Computed values

Calculations on ordered HgTe$_{0.5}$Se$_{0.5}$ [P$\bar{4}$m2, tetragonal] with LAK yield a ΔH$_{mix}$ relative to HgSe (F$\bar{4}$3m) and HgTe (F$\bar{4}$3m) of 9.943 meV per atom.